First-principles data

DFT-PBEsol run on rock-salt TiC [Fm-3m], O migration by the vacancy mechanism, path: the lowest for long-range travel, on C's site, paired with a vacancy of C (remark: a rival form or path lies close; not checked against measurements) finished: migration barrier at a hydrostatic volumetric strain of -1.5% = 3.359 eV, migration barrier at a hydrostatic volumetric strain of +1.5% = 3.108 eV, lowest migration barrier over all orientations under -2% biaxial strain in the (001) plane = 3.391 eV, lowest migration barrier over all orientations under +2% biaxial strain in the (001) plane = 2.842 eV, activation energy for migration in the most favorable orientation, uniaxially stressed along [100] to -1% strain = 3.240 eV, activation energy for migration in the most favorable orientation, uniaxially stressed along [100] to +1% strain = 3.156 eV